First-principles data

* a-InGaZnO (In:Ga:Zn = 1:3:6), O atom (neighbours Zn at 1.91 Å (which has 4 O), In at 2.09 Å (5 O), In at 2.10 Å (5 O); 1.72 Å from the defect) at an O vacancy (charge +2; the missing O was bonded to 3 In and 1 Zn; nearest metals Zn at 2.4 Å, In at 2.4 Å, In at 2.5 Å, In at 2.7 Å and In at 2.9 Å), smeared by 1 eV, energy axis anchored to the peak position measured for ZnO: LAK with a full core hole on r²SCAN geometries (remark: such values missed their lab check; a learned potential made the glass; includes a lasting rearrangement of the glass) photon energy at which the O K-edge absorption cross section first reaches 0.25 Mb 531.17 eV, O K-edge XAS centroid (528–548 eV) 538.45 eV, energy of the 1st of 2 peaks in the oxygen K-edge X-ray absorption spectrum 533.2 eV, O K-edge absorption peak energy (2nd of 2 peaks) 541.1 eV
* amorphous In-Zn-O with In:Zn = 1:1, O atom (neighbours In at 2.08 Å (which has 5 O), In at 2.12 Å (6 O), In at 2.12 Å (6 O)), defect-free quenched configuration #5, spectral broadening 1 eV, measured ZnO peak used as the energy calibration standard: LAK with a full core hole on r²SCAN geometries (remark: such values missed their lab check; a learned potential made the glass) photon energy at which the O K-edge absorption cross section first reaches 0.25 Mb 531.16 eV, O K-edge XAS centroid (528–548 eV) 537.76 eV, energy of the 1st of 2 peaks in the oxygen K-edge X-ray absorption spectrum 533.2 eV, O K-edge absorption peak energy (2nd of 2 peaks) 537.1 eV
* amorphous In2O3, O atom (neighbours In at 2.11 Å (which has 5 O), In at 2.18 Å (5 O), In at 2.27 Å (6 O), In at 2.27 Å (6 O); 2.71 Å from the defect) at an O vacancy (charge 0; the missing O was bonded to 4 In; nearest metals In at 2.0 Å, In at 2.1 Å, In at 2.3 Å, In at 2.8 Å and In at 3.4 Å), 1 eV broadening, energy scale calibrated to ZnO's measured peak: r²SCAN with half a core hole (remark: such values missed their lab check; a learned potential made the glass; the structure isn't a minimum in HSE06; it may ionize in a larger cell) photon energy at which the O K-edge absorption cross section first reaches 0.25 Mb 531.00 eV, O K-edge XAS centroid (528–548 eV) 537.98 eV, energy of the 1st of 2 peaks in the oxygen K-edge X-ray absorption spectrum 533.7 eV, O K-edge absorption peak energy (2nd of 2 peaks) 539.2 eV
* amorphous In-Ga-O with In:Ga = 1:2, O atom (neighbours Ga at 2.02 Å (which has 5 O), In at 2.07 Å (5 O), In at 2.11 Å (5 O), Ga at 2.20 Å (5 O); 2.73 Å from the defect) at an O vacancy (charge 0; the missing O was bonded to 2 In and 2 Ga; nearest metals Ga at 1.5 Å, In at 1.9 Å, In at 2.3 Å, Ga at 2.5 Å and Ga at 3.4 Å), smeared by 1 eV, energy axis anchored to the peak position measured for ZnO: LAK with a full core hole on r²SCAN geometries (remark: such values missed their lab check; a learned potential made the glass) photon energy at which the O K-edge absorption cross section first reaches 0.25 Mb 531.39 eV, O K-edge XAS centroid (528–548 eV) 538.97 eV, energy of the 1st of 4 peaks in the oxygen K-edge X-ray absorption spectrum 532.7 eV, O K-edge absorption peak energy (2nd of 4 peaks) 534.5 eV, photon energy at the 3rd of 4 O K-edge absorption maxima 540.9 eV, energy position of peak 4 of 4 in the O K-edge X-ray absorption near-edge structure 544.5 eV
* a-InGaZnO (In:Ga:Zn = 3:1:1), O atom (of a hydroxyl; neighbours In at 2.10 Å (which has 6 O), In at 2.11 Å (5 O), In at 2.25 Å (6 O); H at 0.991 Å; 0.99 Å from the defect) at interstitial H (charge +1; as a hydroxyl; nearest metals In at 2.3 Å, In at 2.6 Å, In at 2.7 Å, In at 2.9 Å and In at 3.3 Å), smeared by 1 eV, energy axis anchored to the peak position measured for ZnO: r²SCAN with a full core hole (remark: such values missed their lab check; a learned potential made the glass; includes a lasting rearrangement of the glass) photon energy at which the O K-edge absorption cross section first reaches 0.25 Mb 533.64 eV, O K-edge XAS centroid (528–548 eV) 539.85 eV, energy of the 1st of 4 peaks in the oxygen K-edge X-ray absorption spectrum 536.4 eV, O K-edge absorption peak energy (2nd of 4 peaks) 539.3 eV, photon energy at the 3rd of 4 O K-edge absorption maxima 541.2 eV, energy position of peak 4 of 4 in the O K-edge X-ray absorption near-edge structure 543.7 eV
* a-InGaZnO (In:Ga:Zn = 2:1:3), O atom (neighbours Zn at 1.90 Å (which has 4 O), Zn at 1.99 Å (5 O), In at 2.18 Å (5 O), Ga at 2.19 Å (5 O)), defect-free quenched configuration #2, spectral broadening 1 eV, measured ZnO peak used as the energy calibration standard: r²SCAN with half a core hole (remark: such values missed their lab check; a learned potential made the glass) photon energy at which the O K-edge absorption cross section first reaches 0.25 Mb 531.82 eV, O K-edge XAS centroid (528–548 eV) 538.89 eV, energy of the 1st of 2 peaks in the oxygen K-edge X-ray absorption spectrum 533.8 eV, O K-edge absorption peak energy (2nd of 2 peaks) 539.7 eV
* amorphous Ga-Zn-O with Ga:Zn = 2:1, O atom (neighbours Ga at 1.80 Å (which has 4 O), Zn at 2.03 Å (4 O), Zn at 2.06 Å (5 O), Zn at 2.14 Å (4 O)), defect-free quenched configuration #2, spectral broadening 1 eV, measured ZnO peak used as the energy calibration standard: r²SCAN with half a core hole (remark: such values missed their lab check; a learned potential made the glass) photon energy at which the O K-edge absorption cross section first reaches 0.25 Mb 532.18 eV, O K-edge XAS centroid (528–548 eV) 538.91 eV, energy of the 1st of 2 peaks in the oxygen K-edge X-ray absorption spectrum 535.9 eV, O K-edge absorption peak energy (2nd of 2 peaks) 538.0 eV
* amorphous Ga-Zn oxide (Ga:Zn = 1:2), O atom (neighbours Zn at 1.96 Å (which has 4 O), Zn at 2.00 Å (4 O), Zn at 2.01 Å (4 O), Zn at 2.03 Å (5 O)), defect-free, quenched sample 7, 1 eV broadening, energy scale calibrated to ZnO's measured peak: LAK with a full core hole on r²SCAN geometries (remark: such values missed their lab check; a learned potential made the glass) photon energy at which the O K-edge absorption cross section first reaches 0.25 Mb 531.67 eV, O K-edge XAS centroid (528–548 eV) 538.60 eV, energy of the 1st of 4 peaks in the oxygen K-edge X-ray absorption spectrum 533.6 eV, O K-edge absorption peak energy (2nd of 4 peaks) 535.6 eV, photon energy at the 3rd of 4 O K-edge absorption maxima 540.0 eV, energy position of peak 4 of 4 in the O K-edge X-ray absorption near-edge structure 542.6 eV
* a-InGaZnO (In:Ga:Zn = 1:1:2), O atom (neighbours Ga at 1.95 Å (which has 4 O), Zn at 2.05 Å (4 O), Ga at 2.14 Å (3 O), Ga at 2.19 Å (5 O); 2.92 Å from the defect) at an O vacancy (charge 0; the missing O was bonded to 2 Ga and 1 Zn; nearest metals Ga at 1.5 Å, Ga at 1.8 Å, Ga at 3.2 Å, Zn at 3.3 Å and Zn at 3.4 Å), smeared by 1 eV, energy axis anchored to the peak position measured for ZnO: LAK with a full core hole on r²SCAN geometries (remark: such values missed their lab check; a learned potential made the glass; includes a lasting rearrangement of the glass) photon energy at which the O K-edge absorption cross section first reaches 0.25 Mb 532.26 eV, O K-edge XAS centroid (528–548 eV) 538.14 eV, energy of the 1st of 3 peaks in the oxygen K-edge X-ray absorption spectrum 534.1 eV, O K-edge absorption peak energy (2nd of 3 peaks) 542.3 eV, photon energy at the 3rd of 3 O K-edge absorption maxima 544.6 eV
* amorphous In-Zn-O with In:Zn = 1:2, O atom (neighbours Zn at 1.95 Å (which has 4 O), Zn at 2.00 Å (4 O), In at 2.06 Å (6 O), In at 2.31 Å (5 O)), defect-free quenched configuration #1, spectral broadening 1 eV, measured ZnO peak used as the energy calibration standard: LAK with a full core hole on r²SCAN geometries (remark: such values missed their lab check; a learned potential made the glass) photon energy at which the O K-edge absorption cross section first reaches 0.25 Mb 531.41 eV, O K-edge XAS centroid (528–548 eV) 538.66 eV, energy of the 1st of 3 peaks in the oxygen K-edge X-ray absorption spectrum 533.1 eV, O K-edge absorption peak energy (2nd of 3 peaks) 537.9 eV, photon energy at the 3rd of 3 O K-edge absorption maxima 539.8 eV
* amorphous In-Ga-O with In:Ga = 2:1, O atom (neighbours In at 2.10 Å (which has 6 O), In at 2.19 Å (6 O), In at 2.34 Å (6 O), In at 2.38 Å (6 O)), defect-free quenched configuration #7, spectral broadening 1 eV, measured ZnO peak used as the energy calibration standard: r²SCAN with a full core hole (remark: such values missed their lab check; a learned potential made the glass) photon energy at which the O K-edge absorption cross section first reaches 0.25 Mb 531.40 eV, O K-edge XAS centroid (528–548 eV) 537.77 eV, energy of the 1st of 3 peaks in the oxygen K-edge X-ray absorption spectrum 533.8 eV, O K-edge absorption peak energy (2nd of 3 peaks) 536.8 eV, photon energy at the 3rd of 3 O K-edge absorption maxima 539.6 eV
* amorphous In-Zn oxide (In:Zn = 2:1), O atom (of a hydroxyl; neighbours In at 2.17 Å (which has 5 O), In at 2.19 Å (6 O); H at 0.991 Å; 0.99 Å from the defect) at interstitial H (charge +1; as a hydroxyl; nearest metals In at 2.4 Å, In at 2.7 Å, In at 2.8 Å, In at 2.9 Å and In at 3.3 Å), 1 eV broadening, energy scale calibrated to ZnO's measured peak: r²SCAN with a full core hole (remark: such values missed their lab check; a learned potential made the glass) photon energy at which the O K-edge absorption cross section first reaches 0.25 Mb 533.05 eV, O K-edge XAS centroid (528–548 eV) 539.24 eV, energy of the 1st of 2 peaks in the oxygen K-edge X-ray absorption spectrum 536.7 eV, O K-edge absorption peak energy (2nd of 2 peaks) 538.5 eV
* amorphous In-Ga-O with In:Ga = 1:5, O atom (neighbours Ga at 1.81 Å (which has 4 O), Ga at 1.92 Å (3 O), In at 2.12 Å (5 O); 2.17 Å from the defect) at an O vacancy (charge 0; the missing O was bonded to 4 Ga; nearest metals Ga at 1.3 Å, Ga at 1.6 Å, Ga at 2.3 Å, Ga at 2.3 Å and Ga at 3.4 Å), smeared by 1 eV, energy axis anchored to the peak position measured for ZnO: LAK with a full core hole on r²SCAN geometries (remark: such values missed their lab check; a learned potential made the glass) photon energy at which the O K-edge absorption cross section first reaches 0.25 Mb 531.80 eV, O K-edge XAS centroid (528–548 eV) 538.32 eV, energy of the 1st of 3 peaks in the oxygen K-edge X-ray absorption spectrum 535.0 eV, O K-edge absorption peak energy (2nd of 3 peaks) 537.3 eV, photon energy at the 3rd of 3 O K-edge absorption maxima 544.6 eV
* a-InGaZnO (In:Ga:Zn = 1:4:1), O atom (neighbours Ga at 1.83 Å (which has 4 O), Zn at 1.88 Å (4 O), In at 2.15 Å (6 O)), defect-free quenched configuration #8, spectral broadening 1 eV, measured ZnO peak used as the energy calibration standard: r²SCAN with half a core hole (remark: such values missed their lab check; a learned potential made the glass) photon energy at which the O K-edge absorption cross section first reaches 0.25 Mb 532.49 eV, O K-edge XAS centroid (528–548 eV) 538.93 eV, energy of the 1st of 3 peaks in the oxygen K-edge X-ray absorption spectrum 534.3 eV, O K-edge absorption peak energy (2nd of 3 peaks) 537.9 eV, photon energy at the 3rd of 3 O K-edge absorption maxima 545.9 eV
* amorphous Ga-Zn-O with Ga:Zn = 1:1, O atom (neighbours Ga at 1.83 Å (which has 4 O), Ga at 1.84 Å (4 O), Zn at 1.95 Å (4 O), Zn at 2.33 Å (5 O)), defect-free quenched configuration #6, spectral broadening 1 eV, measured ZnO peak used as the energy calibration standard: LAK with a full core hole on r²SCAN geometries (remark: such values missed their lab check; a learned potential made the glass) photon energy at which the O K-edge absorption cross section first reaches 0.25 Mb 532.96 eV, O K-edge XAS centroid (528–548 eV) 539.03 eV, energy of the 1st of 3 peaks in the oxygen K-edge X-ray absorption spectrum 534.6 eV, O K-edge absorption peak energy (2nd of 3 peaks) 537.5 eV, photon energy at the 3rd of 3 O K-edge absorption maxima 542.4 eV
* amorphous In-Zn-O with In:Zn = 5:1, O atom (of a hydroxyl; neighbours In at 2.23 Å (which has 6 O), In at 2.26 Å (5 O), In at 2.28 Å (5 O); H at 0.984 Å; 0.98 Å from the defect) at interstitial H (charge +1; as a hydroxyl; nearest metals In at 2.4 Å, In at 2.6 Å, Zn at 2.8 Å, In at 2.8 Å and In at 2.8 Å), smeared by 1 eV, energy axis anchored to the peak position measured for ZnO: r²SCAN with a full core hole (remark: such values missed their lab check; a learned potential made the glass) photon energy at which the O K-edge absorption cross section first reaches 0.25 Mb 533.46 eV, O K-edge XAS centroid (528–548 eV) 539.22 eV, energy of the 1st of 2 peaks in the oxygen K-edge X-ray absorption spectrum 536.2 eV, O K-edge absorption peak energy (2nd of 2 peaks) 540.4 eV
* a-InGaZnO (In:Ga:Zn = 2:3:1), O atom (neighbours Ga at 2.01 Å (which has 5 O), In at 2.04 Å (5 O), Ga at 2.08 Å (5 O), Ga at 2.18 Å (5 O)), defect-free quenched configuration #1, spectral broadening 1 eV, measured ZnO peak used as the energy calibration standard: r²SCAN with a full core hole (remark: such values missed their lab check; a learned potential made the glass) photon energy at which the O K-edge absorption cross section first reaches 0.25 Mb 532.04 eV, O K-edge XAS centroid (528–548 eV) 538.69 eV, energy of the 1st of 3 peaks in the oxygen K-edge X-ray absorption spectrum 534.2 eV, O K-edge absorption peak energy (2nd of 3 peaks) 536.9 eV, photon energy at the 3rd of 3 O K-edge absorption maxima 542.8 eV
* amorphous Ga-Zn oxide (Ga:Zn = 5:1), O atom (neighbours Ga at 1.86 Å (which has 4 O), Ga at 1.91 Å (4 O), Ga at 2.06 Å (5 O); 1.6 Å from the defect) at an O vacancy (charge +2; the missing O was bonded to 2 Ga and 1 Zn; nearest metals Ga at 2.0 Å, Ga at 2.1 Å, Zn at 2.5 Å, Ga at 3.6 Å and Zn at 3.7 Å), 1 eV broadening, energy scale calibrated to ZnO's measured peak: r²SCAN with a full core hole (remark: such values missed their lab check; a learned potential made the glass) photon energy at which the O K-edge absorption cross section first reaches 0.25 Mb 532.58 eV, O K-edge XAS centroid (528–548 eV) 538.59 eV, energy of the 1st of 3 peaks in the oxygen K-edge X-ray absorption spectrum 533.8 eV, O K-edge absorption peak energy (2nd of 3 peaks) 536.8 eV, photon energy at the 3rd of 3 O K-edge absorption maxima 545.7 eV
* low-density a-InGaZnO₄ model with ρ = 5.53 g·cm⁻³, random O atom, defect-free: r²SCAN with half a core hole (remark: such values missed their lab check; a learned potential made the glass) O K-edge XAS onset energy averaged over the 10 sites coordinated by 1 In, 1 Ga and 1 Zn (at a cross section of 0.25 Mb, broadened by 1 eV, aligned to the experimental ZnO peak) 531.80 eV, O K-edge XAS onset energy averaged over the 4 sites coordinated by 1 In, 1 Ga and 2 Zn (at a cross section of 0.25 Mb, broadened by 1 eV, aligned to the experimental ZnO peak) 532.34 eV, spectral center of mass of the oxygen K-edge XAS within 528–548 eV, after 1 eV broadening and alignment to the measured ZnO peak, mean over 64 sites 538.86 eV, O K-edge absorption centroid (528–548 eV, 1 eV broadening, calibrated to the measured ZnO peak, minimum over 64 sites) 538.25 eV, highest O K-edge XAS centroid among 64 sites (528–548 eV window, 1 eV broadening, aligned to the experimental peak of ZnO) 539.51 eV, site-to-site variation (1σ) in the O K-edge XAS centroid energy across 64 sites 0.29 eV
* amorphous form of Ga₂O₃, O atom (neighbours Ga at 1.91 Å (which has 5 O), Ga at 1.96 Å (4 O), Ga at 1.97 Å (5 O), Ga at 2.14 Å (4 O)), defect-free quenched configuration #5, spectral broadening 1 eV, measured ZnO peak used as the energy calibration standard: r²SCAN with a full core hole (remark: such values missed their lab check; a learned potential made the glass) photon energy at which the O K-edge absorption cross section first reaches 0.25 Mb 533.76 eV, O K-edge XAS centroid (528–548 eV) 538.66 eV, energy of the 1st of 3 peaks in the oxygen K-edge X-ray absorption spectrum 535.3 eV, O K-edge absorption peak energy (2nd of 3 peaks) 539.3 eV, photon energy at the 3rd of 3 O K-edge absorption maxima 546.4 eV
* amorphous In-Ga-O with In:Ga = 1:1, O atom (neighbours Ga at 1.85 Å (which has 4 O), In at 2.10 Å (5 O), In at 2.18 Å (6 O); 3.98 Å from the defect) at an O vacancy (charge +2; the missing O was bonded to 3 Ga; nearest metals Ga at 2.0 Å, Ga at 2.2 Å, Ga at 2.3 Å, Ga at 3.2 Å and In at 3.5 Å), smeared by 1 eV, energy axis anchored to the peak position measured for ZnO: r²SCAN with half a core hole (remark: such values missed their lab check; a learned potential made the glass) photon energy at which the O K-edge absorption cross section first reaches 0.25 Mb 531.35 eV, O K-edge XAS centroid (528–548 eV) 538.57 eV, energy of the 1st of 5 peaks in the oxygen K-edge X-ray absorption spectrum 532.8 eV, O K-edge absorption peak energy (2nd of 5 peaks) 534.2 eV, photon energy at the 3rd of 5 O K-edge absorption maxima 537.4 eV, energy position of peak 4 of 5 in the O K-edge X-ray absorption near-edge structure 538.7 eV
* amorphous In-Zn oxide (In:Zn = 1:5), O atom (neighbours Zn at 1.97 Å (which has 4 O), Zn at 2.01 Å (4 O), In at 2.11 Å (5 O), In at 2.22 Å (5 O)), defect-free, quenched sample 3, 1 eV broadening, energy scale calibrated to ZnO's measured peak: LAK with a full core hole on r²SCAN geometries (remark: such values missed their lab check; a learned potential made the glass) photon energy at which the O K-edge absorption cross section first reaches 0.25 Mb 531.56 eV, O K-edge XAS centroid (528–548 eV) 538.61 eV, energy of the 1st of 3 peaks in the oxygen K-edge X-ray absorption spectrum 535.5 eV, O K-edge absorption peak energy (2nd of 3 peaks) 537.3 eV, photon energy at the 3rd of 3 O K-edge absorption maxima 544.4 eV
* amorphous Ga-Zn-O with Ga:Zn = 1:5, O atom (neighbours Zn at 1.89 Å (which has 4 O), Zn at 1.97 Å (4 O), Zn at 2.01 Å (4 O), Zn at 2.06 Å (5 O)), defect-free quenched configuration #1, spectral broadening 1 eV, measured ZnO peak used as the energy calibration standard: LAK with a full core hole on r²SCAN geometries (remark: such values missed their lab check; a learned potential made the glass) photon energy at which the O K-edge absorption cross section first reaches 0.25 Mb 531.93 eV, O K-edge XAS centroid (528–548 eV) 538.56 eV, energy of the 1st of 3 peaks in the oxygen K-edge X-ray absorption spectrum 533.7 eV, O K-edge absorption peak energy (2nd of 3 peaks) 535.9 eV, photon energy at the 3rd of 3 O K-edge absorption maxima 546.3 eV
* a-InGaZnO (In:Ga:Zn = 1:2:1), O atom (neighbours Ga at 1.81 Å (which has 4 O), Zn at 2.01 Å (4 O), Zn at 2.06 Å (5 O), In at 2.24 Å (7 O)), defect-free quenched configuration #5, spectral broadening 1 eV, measured ZnO peak used as the energy calibration standard: LAK with a full core hole on r²SCAN geometries (remark: such values missed their lab check; a learned potential made the glass) photon energy at which the O K-edge absorption cross section first reaches 0.25 Mb 532.19 eV, O K-edge XAS centroid (528–548 eV) 538.79 eV, energy of the 1st of 3 peaks in the oxygen K-edge X-ray absorption spectrum 533.3 eV, O K-edge absorption peak energy (2nd of 3 peaks) 535.9 eV, photon energy at the 3rd of 3 O K-edge absorption maxima 539.6 eV